Calculated properties

formula, space group, case, method, remark, result
reaction AlCpCl* → AlCl* + (Cp)* on Al/Ni-terminated NiAl(110), -, -, harmonic transition-state theory on r2SCAN+rVV10//rev-vdW-DF2, the same calculation in rev-vdW-DF2 missed its lab check on barriers, log10 k_fwd (s⁻¹) at 200 °C 9.7; log10 k_fwd (s⁻¹) at 300 °C 10.1; log10 k_fwd (s⁻¹) at 400 °C 10.4; log10 of the backward rate constant in site⁻¹ s⁻¹ at 300 °C and unit coverages 10.3
amorphous HfO2 with 6.7×10¹⁴ F atoms/cm², -, "ligand transfer F* + SiHCl(CH3)2 → H* + SiFCl(CH3)2, which hands H to a top Hf atom (originally bonded to 5 F and 1 O), 1.19 nm² supercell", rev-vdW-DF2//r2SCAN+rVV10, "r2SCAN+rVV10 missed its lab check on barriers; a higher saddle may lie on the way; one patch of a glass that a learned potential made; the barrier may be largely the molecule's release from another site; the surface is metastable, as it has a lower form", activation energy from the adsorbed state 1.39 eV; transition state energy with respect to the separated reactants 0.53 eV; reverse barrier from the adsorbed products 0.05 eV; overall barrier including desorption (largest rise from any state to a later one) 1.60 eV
amorphous InGaZnO4 (cooled at 270 K/ps), -, "O atom (neighbours Zn at 2.00 Å (which has 4 O), Ga at 2.01 Å (5 O), In at 2.06 Å (6 O), In at 2.26 Å (5 O)), defect-free, quenched sample 3, rearranged to a lower form, 1 eV broadening, energy scale calibrated to ZnO's measured peak", LAK with a full core hole on r2SCAN geometries, such values missed their lab check; a learned potential made the glass, "O K-edge absorption onset at a cross section of 0.25 Mb 531.75 eV; E_centroid (O K-edge XAS, 528–548 eV) 538.82 eV; O K-edge XAS peak position (1st of 3 peaks) 533.2 eV; energy of the 2nd of 3 maxima in the oxygen K-edge X-ray absorption spectrum 540.7 eV; O K-edge photoabsorption peak location (no. 3 of 3) 545.4 eV"
an O vacancy holding two H in amorphous In-Ga-Zn oxide (In:Ga:Zn = 1:4:1), -, "Fermi level at the conduction band minimum, against ½O2 and ½H2", DFT-HSE06, a learned potential made the glass; not checked against measurements, SD of E_form over sites (charge state +2) 0.49 eV; SD of E_form over sites (charge state 0) 0.34 eV
AlMe2Cl adsorbed on α-cristobalite SiO2(101) with 4.9 Si-CH3 per nm², -, "molecular adsorption, coverage 0.61 nm⁻²", HSE06-D3//r2SCAN+rVV10, not checked against measurements, adsorption energy with respect to 1/2 (AlMe2Cl)2(g) 0.23 eV
a-Si3N4 with 4.3 NH2/nm² and 4.3 NH/nm², -, "inhibitor layer of ethanethiol (bound by EtSH + NH2* → C2H5S* + NH3), surface cell area 1.16 nm²", r2SCAN+rVV10, this method missed its lab check on layers' densities and losses; one patch of a glass that a learned potential made; the slab has a lower form; this layer may not form, differential reaction energy per molecule between coverages of 0 and 0.9 nm⁻² -0.31 eV; differential reaction energy per molecule between coverages of 0.9 and 1.7 nm⁻² -0.19 eV; differential reaction energy per molecule between coverages of 1.7 and 2.6 nm⁻² -0.16 eV; differential reaction energy per molecule between coverages of 2.6 and 3.4 nm⁻² -0.08 eV; differential reaction energy per molecule between coverages of 3.4 and 4.3 nm⁻² 0.55 eV
gaseous SbCl2(OMe), -, name: dichloro(methoxo)antimony, binary-encounter-Bethe (BEB) theory on Hartree-Fock orbitals with an ωB97M-V threshold, not checked against measurements, peak electron-impact total ionization cross section (TICS) 13.9 Å²; electron energy at the ionization cross section maximum 73 eV
rutile TiO2, -, "(111) film strained 25% of the way to the lattice of MoO2, space group C2/c", r2SCAN+rVV10, not checked against measurements, average distance from Ti to its bonded neighbors 1.955 angstrom; d_min of Ti bonds 1.883 angstrom; effective coordination number (ECN) of titanium 5.9; Δr_max(Ti) from the ideal site 0.11 angstrom; Δr_max(O) from the ideal site 0.00 angstrom
gaseous CHFBr2⁻, -, "doublet, in loosely held pieces, anion of: dibromofluoromethane", ωB97X-D3(BJ), -, Hirshfeld charge q(C) -0.04 e; Hirshfeld charge q(H) 0.04 e; Hirshfeld charge q(F) -0.10 e; Hirshfeld q_min(Br) -0.82 e; maximum Hirshfeld partial charge among the Br atoms -0.08 e; Hirshfeld ρs(C) 0.70
"Ag_5 on TiN(111):NH, with NH in all sites of the next N layer", -, "adsorption only, no surface reaction", r2SCAN+rVV10, "this method missed its lab check; a larger cell may hold a lower, longer shape; an idealized termination", energy of the heaped or upright form less the flat-lying form 0.04 eV
reaction Al(CH3)2(Cp)* → Al(CH3)(Cp)* + CH3* on Al-terminated Al3Ta(110), -, -, rev-vdW-DF2, "this method missed its lab check; only an estimate, as no saddle converged", "activation energy (Ea) relative to the adsorbed reactant state 0.62 eV; transition-state level on the energy profile, with the gas-phase reactant as zero -0.91 eV"
MoC, No. 187, "vacancy-mediated aluminum diffusion, replacing molybdenum, paired with a vacancy on the Mo sublattice, rich limits from elemental solids or vacancy formation energy falling to zero, secondary compounds ignored", RPBE on r2SCAN geometries, the same calculation in r2SCAN missed its lab check; diffusion in real samples may be far faster, diffusion activation energy at the equilibrium vacancy concentration under Mo-rich conditions 7.69 eV; diffusion activation energy at the equilibrium vacancy concentration under C-rich conditions 7.32 eV
"initially bare anatase TiO2(101), after replacing 7.8 O per nm² by 2 F each", -, "reaction O(surface) + 2 HF(g) → 2 F(surface) + H2O(g), 1.16 nm² cell", HSE06//r2SCAN+rVV10, "not checked against measurements; a rebuilt layer, which a real surface needn't reach", mean energy of reaction for building up this coverage from zero -1.09 eV; average reaction energy from 5.2 per nm² to this coverage -0.68 eV
gaseous Ru(chd)(CO)3⁺, -, "doublet, cation of: tricarbonyl(1,3-cyclohexadiene)ruthenium", ωB97X-D3(BJ), -, "Hirshfeld charge q(Ru) 0.37 e; Hirshfeld charge on the 1,3-cyclohexadiene ligand 0.37 e; net Hirshfeld charge of each carbonyl (CO) ligand 0.09 e; Hirshfeld ρs(Ru) 0.54; Hirshfeld spin population on the 1,3-cyclohexadiene ligand 0.27; minimum Hirshfeld spin population on a single CO ligand 0.05"
"bare Ge(100), with buckled dimers (p(2×2))", -, "Hf atom (in Cl3Hf; bonded to 3 Cl, and to 2 Ge of the surface) of the adsorbed product of the step HfCl4 → HfCl3* + Cl*, coverage 0.78 per nm²", r2SCAN on r2SCAN+rVV10 geometries, the product may have lower forms, initial-state Bader charge of Hf (no core hole) 2.08 e
"(100) crystal plane of beta-phase ZrF4, as a surface", -, "reaction Zr* + 4 F* + 2 Al(CH3)3(g) → Zr vacancy + ZrF2(CH3)2(g) + 2 AlF(CH3)2(g) at a top Zr atom (originally bonded to 6 F), 1.54 nm² supercell", r2SCAN+rVV10, this method missed its lab check on which materials etch, overall ΔE per removed atom 3.98 eV